{"formula": "W(110), with half a layer of O in threefold hollows (2×1)", "case": "surface W atom (bonded to 2 O and 10 W, and to O and Ru of the adsorbate; 1.0 Å below the adsorbate-free surface's top heavy atom; W-O 1.98 to 2.17 Å, W-W 2.76 to 3.37 Å, W-adsorbate O 2.13 Å, W-adsorbate Ru 2.59 Å) beside reacted RuO4 (split into O2Ru (on W) and 2 × O (on W)), coverage 0.88 per nm²", "xc": "r2SCAN ΔSCF on r2SCAN+rVV10 geometries", "remark": "its lab check passed, but had no case like this; other products may be lower", "W 4f7/2 core-level binding energy relative to EF (calibrated against one experimental peak) [eV]": 32.06, "ΔEB(W 4f7/2) relative to the substrate line [eV]": 0.67, "initial-state term of ΔEB(W 4f7/2) relative to the substrate line [eV]": 0.82, "final-state contribution to the W 4f7/2 core-level shift relative to the substrate peak [eV]": -0.15}